First-principles data

## wurtzite AlN in P6₃mc, zinc incorporated on the aluminum sublattice next to calcium incorporated on the aluminum sublattice (ZnAl–CaAl), Q = +1, S = 3/2, point group ~Cs
r2SCAN on HSE06 geometries results
remark: a state with opposed spins is lower; the ground state is unsure
net spin on all the Al atoms: -0.01 electrons
net spin on all the Ca atoms: 0.12 electrons
net spin on all the N atoms: 2.84 electrons
net spin on all the Zn atoms: 0.05 electrons

## alpha-Al2O3 in R-3c, Y on Al's site next to Y on Al's site, charge +2, spin 1, about C1 symmetry
DFT-HSE06 results
net spin on all the Al atoms: -0.04 electrons
net spin on all the O atoms: 2.03 electrons
net spin on all the Y atoms: 0.01 electrons